| crystal | symmetry | system | method | result |
|---|---|---|---|---|
| ZrTi2Si2 | P4/mbm | -3% uniaxial strain along [001] | r²SCAN+rVV10 | electronic density of states near the Fermi level (within about 0.2 eV) 0.722 states/eV per atom |
| manganese tetraboride | Immm | +1.5% biaxial strain in the (001) plane | PBEsol | longest Mn bond length in the first coordination shell 2.204 Å; strain component in the direction normal to (001) -0.234 % |